B20 CoSi [P2₁3], slab: large
functional: RPBE
RPBE adsorption energy of H: -0.06 eV
RPBE adsorption energy of S: -0.98 eV
RPBE adsorption energy difference E_ads(H) − E_ads(S): 0.91 eV

V3O7 [P4/nmm]
functional: r²SCAN
remark: the magnetic order is undecided
magnetic moment per atom: 0.00 μB per atom

PbHf2SiO8 [I-42m]
functional: HSE
computed band gap: 2.73 eV

Ca1 Mg1 Mo6 S8 [P1], neutral sulfur vacancy defect, at the S-rich extreme
functional: r2SCAN+rVV10
ΔE_f: 3.57 eV

Be1 Cd1 Se2 [I-42d]
functional: r2SCAN+rVV10, without spin-orbit coupling, over all directions
effective mass of electrons: 0.20 m_e

Li3LaN2 [Ia-3]
functional: PBE0
magnetic moment per atom: 0.00 μB per atom

B16 Be1 Cu15 P1 Se31 [P1]
functional: r2SCANh
magnetic moment per atom: 0.00 μB per atom

La1 Pd1 Zn1 [Pnma]
functional: r²SCAN
magnetic moment per atom: 0.00 μB per atom